First-principles data

wurtzite ZnO(0001) capacitor with short-circuited Cu(111) electrodes, film: 8 cation layers, single domain, electrodes: FCC Cu strained to film, interfaces: abrupt, layer numbering: ascending in the direction of P
functional: r2SCAN+rVV10
remark: not checked against measurements
out-of-plane polar displacement of cations relative to anions in cation layer 7: 0.64 angstrom
out-of-plane polar displacement of cations relative to anions in cation layer 8: 0.71 angstrom